crystal & space group & system & theory & remark & result \\
\hline
rhombohedral Bi1 Mg1 O6 Rh2 & #146 & neutral vacant O site (Va$_{\mathrm{O}}$) (3-fold site), 40-atom supercell, referenced to the pure elements & GGA-PBEsol & - & defect formation enthalpy ΔH$_{f}$ 3.15 eV \\
orthorhombic Ba1 Ga6 Mg2 (100) surface & #71 & t$_{film}$ = 8.6 Å & HSE06 & doubtful & mean density of states in a window of roughly ±0.2 eV centred on E$_{F}$ 0.286 states/eV per atom \\
Mn4NiAuN2 & P-6m2 & (11-20) surface, 4.2 Å film & GGA-PBEsol & doubtful & work function Φ 4.37 eV \\
tetragonal Cu1 O6 Ru2 & #136 & - & r²SCAN & - & mean density of states in a window of roughly ±0.4 eV centred on E$_{F}$ 0.572 states/eV per atom \\
delafossite YCuO$_{2}$ & #166 & Lu replacing Y (Lu$_{\mathrm{Y}}$), site fraction 1/7 & r²SCAN & - & cell length a 3.517 angstrom; c 17.07 angstrom; doped-site bond distance d$_{avg}$, averaged over the 6 nearest neighbours 2.245 angstrom; volumetric strain based on volume per atom -0.682 % \\
orthorhombic Be1 S2 Te2 Zn3 & #35 & - & GGA-PBEsol & - & formation energy from the elements -0.55 eV per atom \\
ScSbSe2Te & - & As substituting for Te (next to 3 Sb) in a sheet, 1 in 6 & vdW-DF3-opt2 & doubtful & work function Φ 5.28 eV \\
tetragonal Ba1 Ir4 Si4 (001) surface & #87 & t$_{film}$ = 8.2 Å & SevenNet-l3i5 (machine-learned potential) & - & specific surface energy 1.23 J m⁻² \\
trigonal S1 Sb3 Zr5 & #162 & neutral vacant Zr site (Va$_{\mathrm{Zr}}$) (17-fold site), 54-atom supercell, referenced to the pure elements & GGA-PBEsol & - & defect formation enthalpy ΔH$_{f}$ 1.74 eV \\
orthorhombic C1 N2 Ni1 & #63 & As replacing N (As$_{\mathrm{N}}$), site fraction 1/16 & HSE12s & doubtful & calculated maximum gap around the Fermi energy 2.196 eV \\
orthorhombic Ag1 Al2 Cu1 Se4 & #38 & - & HSE06 & - & directionally averaged hole effective mass (harmonic mean) 0.436 mₑ \\
tetragonal Ni1 Ru1 Sn2 Ta2 & #122 & - & MACE-MPA-0 (machine-learned potential) & - & G$_{VRH}$ 56.47 GPa; aggregate Young's modulus Y (VRH) 153.7 GPa; elastic stiffness c11 275.9 GPa; elastic stiffness c12 145.3 GPa; elastic stiffness c13 136.2 GPa; elastic stiffness c33 272.4 GPa \\